a-SiO2 with a surface OH coverage of 4.1 per nm², reaction CH3O3S* + H* → MeSO3H at a full inhibitor layer of methanesulfonic acid (bound by MeSO3H + OH* → CH3SO3* + H2O; 3.4 per nm²), slab cell with a surface area of 1.45 nm² / r2SCAN+rVV10 (remark: this method missed its lab check on layers' densities and losses; one patch of a glass that a learned potential made; the products lie above the transition state; the slab has a lower form) / activation barrier 1.10 eV